DFT results

transition-state theory on rev-vdW-DF2//r2SCAN+rVV10 (no better than guessing on published processes) gives the initial uptake of Mo(CO)6 with no inhibitor on clean TiN(100) vs. a-SiO2 with 4.1 OH/nm² (precursor at 10 Pa) (remark: this method missed its lab check on sticking probabilities; first steps on ideal surfaces, not a film's selectivity; one patch of a glass that a learned potential made; the limits are for a further step that takes 1 s or no time; the slab has a lower form; this approach missed its lab check on selectivity; uptake on TiN(100) may be too high) a lower-bound log₁₀ uptake-rate ratio, TiN(100)/SiO2, at 250 °C of 7.5, a lower-bound log₁₀ uptake-rate ratio, TiN(100)/SiO2, at 350 °C of 3.9, a log10(r_TiN(100)/r_SiO2) upper bound (250 °C) of 9.5 and a log10(r_TiN(100)/r_SiO2) upper bound (350 °C) of 7.8.